First-principles data

α-cristobalite SiO2(101) with 4.9 single silanols per nm², etch step (*O)3Si(OH) + H3PO4(g) → (*O)2Si(OH)(OPO(OH)2) + *OH (H3PO4 breaking the Si-O back bond), 1.63 nm² cell | r²SCAN+rVV10 (remark: charges from the smooth valence density) | Bader charge of the reacting Si atom at the transition state: 3.23 e | Bader charge of the reacting H atom at the transition state: 0.67 e